First-principles data

## reaction Al(Cp)* → Al* + (Cp)* on Al-terminated Al3Ti(110)
optB88-vdW//rev-vdW-DF2 results
remark: this method puts whole depositions too far uphill
reaction energy (each species adsorbed separately): 0.38 eV

## clean α-MoO3(010) surface, ligand transfer O* + BF3 → O-BF2* + F*, which hands F to a top Mo atom (originally bonded to 6 O), 1.29 nm² cell
r2SCAN+rVV10 results
remark: not checked against measurements; a structure isn't fully relaxed; the slab may be too thin
reaction energy (from the separated reactants to the product): 0.49 eV

## reaction Ir(Cp)* → Ir(cyclo[CCHCHCHCH])* + H* on Al/Ir-terminated IrAl(110)
optB88-vdW//rev-vdW-DF2 results
remark: this method puts whole depositions too far uphill
reaction energy (each species adsorbed separately): 0.33 eV

## MoOI3(a) → MoOI2(a) + I(a) on the Mo(110) surface with a preadsorbed oxygen density of 8.0 atoms/nm², 1.12 nm² cell
optB88-vdW//rev-vdW-DF2 results
remark: this method puts whole depositions too far uphill; the layer rearranges into a higher form than its reference, and a lower one may exist
reaction energy (each species adsorbed separately): -0.13 eV